When Ga2BP3 (No. 44) (under 5 GPa pressure) is calculated with DFT-PBEsol, the calculated E_g is 0.6 eV.